compound  space group  system  method  E_surf [J m-2]
RaRhP  P213, cubic  (110) facet  DFT (r2SCAN)  0.78
SiSeS  C2/m, monoclinic  (301) facet  r2SCAN+rVV10  0.12
MoN  P63/mmc, hexagonal  (20-21) facet  DFT (r2SCAN)  2.20
GdNiSi3  Cmmm, orthorhombic  (001) facet  r2SCAN+rVV10  1.95